- gas-phase dissociative ionization e⁻ + ZnEt2(AsH3) → ZnEt2 + AsH3⁺ + 2 e⁻: r2SCAN-D4//ωB97X-D3(BJ) (remark: not checked against measurements) thermochemical threshold E_th(0 K) 9.83 eV
- gas-phase negative ion formation via e⁻ + HfCl2(NH2)2 → HfCl(NH2)2⁻ + Cl: CCSD(T)//ωB97X-D3(BJ) (remark: not checked against measurements) thermochemical threshold E_th(0 K) 4.60 eV
- gas-phase ion-pair formation e⁻ + Hf(MeCp)Me → HfMe⁺ + MeCp⁻ + e⁻: r2SCAN-D4//ωB97X-D3(BJ) (remark: not checked against measurements) thermochemical threshold E_th(0 K) 9.08 eV
- gas-phase dissociative ionization e⁻ + GeMe2(NH2)2 → GeMe2(NH2) + NH2⁺ + 2 e⁻: PBE0-D3(BJ)//ωB97X-D3(BJ) (remark: not checked against measurements) thermochemical threshold E_th(0 K) 14.68 eV
- appearance of F⁺ from gaseous CF3OH under electron impact (co-products: CF2OH + 2 e⁻), parent molecule: trifluoromethanol: B2GP-PLYP-D3(BJ)//ωB97X-D3(BJ) (remark: this method's mean absolute error is over its lab check's limit) thermochemical threshold E_th(0 K) 22.71 eV
- appearance of F⁺ from gaseous IF7 under electron impact (co-products: IF6 + 2 e⁻): B2GP-PLYP-D3(BJ)//ωB97X-D3(BJ) (remark: not checked against measurements) thermochemical threshold E_th(0 K) 18.77 eV
- gas-phase dissociative electron attachment e⁻ + GeMe3(tBu) → GeMe2(tBu)⁻ + CH3: r2SCAN-D4//ωB97X-D3(BJ) (remark: not checked against measurements) thermochemical threshold E_th(0 K) 1.90 eV
- H-atom loss on electron ionization of gaseous SbH2F (products: SbHF⁺ + H + 2 e⁻): PBE0-D3(BJ)//ωB97X-D3(BJ) (remark: not checked against measurements) thermochemical threshold E_th(0 K) 11.38 eV
- gas-phase DEA reaction AsF3 + e⁻ → AsF2 + F⁻: ωB97M-V//ωB97X-D3(BJ) (remark: not checked against measurements) thermochemical threshold E_th(0 K) 1.62 eV
- the gas-phase dissociative ionization e⁻ + MoCl4(OiPr) → MoCl4⁺ + OiPr + 2 e⁻: PBE0-D3(BJ)//ωB97X-D3(BJ) (remark: not checked against measurements) thermochemical threshold E_th(0 K) 11.13 eV
- the gas-phase ion-pair formation e⁻ + TiF(NMe2) → Ti(NMe2)⁺ + F⁻ + e⁻: r2SCAN-D4//ωB97X-D3(BJ) (remark: not checked against measurements) thermochemical threshold E_th(0 K) 9.15 eV
- gas-phase dissociative ionization e⁻ + (SiH2O)3 → H5O3Si3 (SMILES O1[SiH]O[SiH2]O[SiH2]1) + H⁺ + 2 e⁻, parent molecule: cyclotrisiloxane: r2SCAN-D4//ωB97X-D3(BJ) (remark: not checked against measurements) thermochemical threshold E_th(0 K) 17.42 eV
- gas-phase ion-pair formation e⁻ + SnH2(PMe3) → SnH(PMe3)⁺ + H⁻ + e⁻: r2SCAN-D4//ωB97X-D3(BJ) (remark: not checked against measurements) thermochemical threshold E_th(0 K) 7.94 eV
- gas-phase negative ion formation via e⁻ + TeS2 → TeS⁻ + S: B2GP-PLYP-D3(BJ)//ωB97X-D3(BJ) (remark: not checked against measurements) thermochemical threshold E_th(0 K) 0.61 eV
- gas-phase DEA reaction LuCl3 + e⁻ → LuCl2 + Cl⁻: CCSD(T)//ωB97X-D3(BJ) (remark: not checked against measurements) thermochemical threshold E_th(0 K) 1.63 eV
- the gas-phase ion-pair formation e⁻ + CrO2Me2 → CrO2Me⁻ + CH3⁺ + e⁻: PBE0-D3(BJ)//ωB97X-D3(BJ) (remark: not checked against measurements) thermochemical threshold E_th(0 K) 9.38 eV
- gas-phase dissociative ionization e⁻ + Se(SiMe3)2 → Se(SiMe3) + SiMe3⁺ + 2 e⁻: B2GP-PLYP-D3(BJ)//ωB97X-D3(BJ) (remark: not checked against measurements) thermochemical threshold E_th(0 K) 9.74 eV
- gas-phase dissociative electron attachment e⁻ + SiH2(nPr) → SiH2⁻ + nPr: B2GP-PLYP-D3(BJ)//ωB97X-D3(BJ) (remark: not checked against measurements) thermochemical threshold E_th(0 K) 1.61 eV
- gas-phase ion-pair formation e⁻ + Ir(acac)(chd) → Ir(acac)⁻ + chd⁺ + e⁻, acac: acetylacetonato, chd: 1,3-cyclohexadiene: B2GP-PLYP-D3(BJ)//ωB97X-D3(BJ) (remark: not checked against measurements; a ground state's spin is unsure) thermochemical threshold E_th(0 K) 11.98 eV
- the gas-phase ion-pair formation e⁻ + GaClBr2 → GaBr2⁺ + Cl⁻ + e⁻: PBE0-D3(BJ)//ωB97X-D3(BJ) (remark: not checked against measurements) thermochemical threshold E_th(0 K) 8.32 eV
- I-atom loss on electron ionization of gaseous SiHF2I (products: SiHF2⁺ + I + 2 e⁻): PBE0-D3(BJ)//ωB97X-D3(BJ) (remark: not checked against measurements) thermochemical threshold E_th(0 K) 11.82 eV
- fragmentation of gaseous C3F3 into CF2C and CF⁻ upon electron capture, parent molecule: trifluoropropargyl radical: r2SCAN-D4//ωB97X-D3(BJ) (remark: not checked against measurements) thermochemical threshold E_th(0 K) 5.16 eV
- gas-phase dissociative electron attachment e⁻ + Al(iBu)3 → Al(iBu)2⁻ + iBu: PBE0-D3(BJ)//ωB97X-D3(BJ) (remark: not checked against measurements) thermochemical threshold E_th(0 K) 2.26 eV
- gas-phase DEA reaction SiF2ClI + e⁻ → SiFClI + F⁻: ωB97M-V//ωB97X-D3(BJ) (remark: not checked against measurements) thermochemical threshold E_th(0 K) 3.28 eV
- the gas-phase dissociative ionization e⁻ + GeH3(NEtMe) → GeH2(NEtMe) + H⁺ + 2 e⁻: r2SCAN-D4//ωB97X-D3(BJ) (remark: not checked against measurements) thermochemical threshold E_th(0 K) 16.78 eV
- gas-phase dissociative electron attachment e⁻ + WMe4 → WMe3⁻ + CH3: PBE0-D3(BJ)//ωB97X-D3(BJ) (remark: not checked against measurements) thermochemical threshold E_th(0 K) 2.73 eV
- gas-phase dissociative electron attachment e⁻ + SiF3(dmae) → SiF2(dmae) + F⁻, dmae: 2-dimethylaminoethoxo: B2GP-PLYP-D3(BJ)//ωB97X-D3(BJ) (remark: not checked against measurements) thermochemical threshold E_th(0 K) 3.44 eV
- appearance of O⁺ from gaseous NbO2Cl under electron impact (co-products: NbOCl + 2 e⁻): ωB97M-V//ωB97X-D3(BJ) (remark: not checked against measurements) thermochemical threshold E_th(0 K) 20.38 eV
- gas-phase ion-pair process e⁻ + V(SH)4 → V(SH)3⁺ + SH⁻ + e⁻: r2SCAN-D4//ωB97X-D3(BJ) (remark: not checked against measurements) thermochemical threshold E_th(0 K) 8.62 eV
- gas-phase dipolar dissociation e⁻ + B(CF3)2 → B(CF3)⁻ + CF3⁺ + e⁻: B2GP-PLYP-D3(BJ)//ωB97X-D3(BJ) (remark: not checked against measurements) thermochemical threshold E_th(0 K) 11.34 eV
- gas-phase dissociative electron attachment e⁻ + Me2SO2 → CH3SO2CH2⁻ + H, parent molecule: dimethyl sulfone: ωB97M-V//ωB97X-D3(BJ) (remark: not checked against measurements) thermochemical threshold E_th(0 K) 2.29 eV
- the gas-phase ion-pair formation e⁻ + GeMe3(SiCl3) → GeMe2(SiCl3)⁺ + CH3⁻ + e⁻: B2GP-PLYP-D3(BJ)//ωB97X-D3(BJ) (remark: not checked against measurements) thermochemical threshold E_th(0 K) 10.19 eV